At the revM06 level, Cu2ZnGeTe4 (I-4) (biaxially strained by -1.5% in the (001) plane) shows a strain energy Es of 3.062 meV atom⁻¹ and an average in-plane stress (tensile positive) of -0.980 GPa.

At the LDA level, magnesium telluride (MgTe) (R-3m) (biaxially strained by +1% in the (0001) plane) shows a strain energy Es of 1.577 meV atom⁻¹ and an average in-plane stress (tensile positive) of 0.801 GPa.

At the r2SCAN level, AlBNP (Pmc21) (under biaxial strain of +3% in the (001) plane, other dimensions fixed) shows a strain energy Es of 24.40 meV atom⁻¹ and an average in-plane stress (tensile positive) of 10.56 GPa.

According to CHGNet 0.3.0 (machine-learned potential), Mg2ScSn (P4/mmm) (biaxially strained by +1.2% in the (001) plane) has a strain energy Es of 0.422 meV atom⁻¹ and an average in-plane stress (tensile positive) of 0.294 GPa.

According to r2SCAN, SnGe3Si6 (I-4m2) (uniaxial strain ε = -1% along [110]) has a strain energy Es of 0.779 meV atom⁻¹ and an applied uniaxial stress (σ > 0 for tension) of -1.120 GPa.

At the rigid-ion Morse (force field) level, ilmenite-type zinc metasilicate (R-3) (uniaxial strain ε = -2.25% along [1-100]) shows a strain energy Es of 3.797 meV atom⁻¹ and an applied uniaxial stress (σ > 0 for tension) of -6.311 GPa.

At the r2SCAN level, PMCA copper zinc tin sulphide (biaxially strained by -2.4% in the (001) plane) shows a strain energy Es of 6.643 meV atom⁻¹ and an average in-plane stress (tensile positive) of -2.293 GPa.

At the PET-OMat-S (machine-learned potential) level, Al2BP3 (P3m1) (uniaxial strain ε = +3% along [0001]) shows a strain energy Es of 9.446 meV atom⁻¹ and an applied uniaxial stress (σ > 0 for tension) of 5.710 GPa.

At the mBEEF level, Y2BiO2 (I4/mmm) (uniaxial strain ε = +4.5% along [100]) (remark: doubtful) shows a strain energy Es of 9.877 meV atom⁻¹.

At the PBEsol level, Al4P3As (I-42m) (uniaxial strain ε = +1.2% along [001]) shows a strain energy Es of 0.746 meV atom⁻¹ and an applied uniaxial stress (σ > 0 for tension) of 0.983 GPa.

According to PBEsol, NaBiHf2O6 (R3) (uniaxial strain ε = +2% along [11-20]) has a strain energy Es of 3.075 meV atom⁻¹ and an applied uniaxial stress (σ > 0 for tension) of 3.743 GPa.

At the PET-OMat-S+D3(BJ) (machine-learned potential) level, AlB4N5 (Imm2) (+1% biaxial strain in the (001) plane) shows a strain energy Es of 2.557 meV atom⁻¹ and an average in-plane stress (tensile positive) of 6.181 GPa.

According to r2SCAN, LiScAlBiO6 (R3) (uniaxial strain ε = +1.5% along [1-100]) has a strain energy Es of 1.436 meV atom⁻¹ and an applied uniaxial stress (σ > 0 for tension) of 2.775 GPa.

At the SevenNet-0 (machine-learned potential) level, molybdenum monoarsenide (MoAs) (P-6m2) (uniaxial strain ε = -2% along [0001]) shows a strain energy Es of 3.464 meV atom⁻¹ and an applied uniaxial stress (σ > 0 for tension) of -3.470 GPa.

According to HSE12s, Pt6CdAg3 (Pm) (biaxially strained by +1.5% in the (010) plane) (remark: doubtful) has a strain energy Es of 6.985 meV atom⁻¹.

At the r2SCAN level, Cd3Mg2Se5 (R3m) (+2.4% shear strain between [1-100] and [11-20]) shows a strain energy Es of 0.936 meV atom⁻¹ and a shear stress σs of 0.449 GPa.